Calculated properties

BeMg3SeTe3 (space group Cm, #8) / PBEsol0 / calculated bandgap 3.46 eV
Au6ZnCu2 (space group P-1, #2) / PBEsol+D3(BJ) / calculated bandgap 0.00 eV
Al4Te2SeS (space group R3m, #160) / HSE06+D3 / calculated bandgap 1.84 eV
In2AlGaSe4 (space group I-42m, #121) / PBEsol / cell volume per atom 24.8 A^3/atom
ZrTaRu2 (space group Fm-3m) / AM05 / formation energy from the elements -0.44 eV per atom
ZrNbAl4 (space group F-43m, #216), +0.5% biaxial strain in the (001) plane / PET-OMat-S (machine-learned potential) / cell volume per atom 17.0 A^3/atom
Co4Ir2Ni3 (space group C2/m) / r2SCAN / cell volume per atom 11.7 A^3/atom
PbSn4SeTe4 (space group I4mm, #107), +3% biaxial strain in the (100) plane / PBEsol / strain energy per atom 11.69 meV atom⁻¹ / average in-plane normal stress (+ tensile, − compressive) 1.791 GPa
YAlO2S (space group P4mm, #99), on the lattice of BiAlO2S / HSE06 / calculated bandgap 4.37 eV
SnGeSi2O8 (space group Cmmm, #65) / PBEsol / static dielectric constant κ 13.7
AgAuIn2Bi2 (space group F222, #22) / vdW-DF-C09 / lowest optical phonon frequency at Γ (imaginary shown as negative) 35.43 1/cm
TiNbMoGa (space group Cmm2, #35) / PET-OMAD-S (machine-learned potential) / cell volume per atom 15.8 A^3/atom